At the r2SCAN+U level, F8 Mn2 Rb1 (space group No. 10) shows a magnetic moment of 0.6 μB per atom.
At the r2SCAN+rVV10 level, Ac1 F6 Y1 (space group No. 31) shows a magnetic moment of 0.0 μB per atom.
According to r2SCAN+rVV10, Br1 I2 O1 Rb5 (space group No. 99) has a magnetic moment of 0.0 μB per atom.
At the HSE level, cubic gadolinium oxide shows a magnetic moment of 0.0 μB per atom.
At the r²SCAN level, Mg2ZnP2 (space group P-3m1) shows a magnetic moment of 0.0 μB per atom.
At the r²SCAN level, Ga3 V2 (space group No. 83) shows a magnetic moment of 0.0 μB per atom.
According to r²SCAN, Au1 Se2 Tl1 (space group No. 47) has a magnetic moment of 0.0 μB per atom.
According to GGA-PBE, Mn1 O4 Ta1 (space group No. 7) has a magnetic moment of 0.0 μB per atom.
According to GGA-PBE, H1 Hf1 Ni1 P1 (space group No. 62) has a magnetic moment of 0.0 μB per atom.
At the r²SCAN level, S6 Sc1 Zr3 (space group No. 12) shows a magnetic moment of 0.0 μB per atom.
According to r²SCAN, La2HfO5 (space group C2/c) has a magnetic moment of 0.0 μB per atom.
At the r2SCAN+rVV10 level, RbBa3N (space group P63/mmc) shows a magnetic moment of 0.0 μB per atom.
According to r²SCAN, Ga5 Rh4 Tc1 (space group No. 12) has a magnetic moment of 0.0 μB per atom.
At the r²SCAN level, Cl6 Cs2 Mn1 Pb1 (space group No. 225) shows a magnetic moment of 0.0 μB per atom.
At the GGA-PBE level, Au1 Dy1 Ga1 (space group No. 62) (remark: 4f moments left out) shows a magnetic moment of 0.0 μB per atom.
According to r2SCAN+U, Al1 Cr1 F6 (space group No. 148) has a magnetic moment of 0.4 μB per atom.
At the r²SCAN level, Au1 In1 Pd1 Zr1 (space group No. 216) shows a magnetic moment of 0.0 μB per atom.
According to HSE, LiNbO3-type lead nickelate has a magnetic moment of 0.0 μB per atom.
At the r2SCAN+rVV10 level, potassium peroxide (K₂O₂) (space group No. 71) shows a magnetic moment of 0.0 μB per atom.
According to GGA-PBE, cubic zirconium oxysulfide has a magnetic moment of 0.0 μB per atom.
At the r²SCAN level, lutetium oxybromide (LuOBr) (space group No. 129) shows a magnetic moment of 0.0 μB per atom.
At the r2SCAN+rVV10 level, AgMnCl3 (space group R32) shows a magnetic moment of 0.0 μB per atom.
At the LDA level, Mg8Zr2As3Se7 (space group R3m) shows a magnetic moment of 0.0 μB per atom.
According to r²SCAN, Li1 Sc1 Si1 (space group No. 216) has a magnetic moment of 0.0 μB per atom.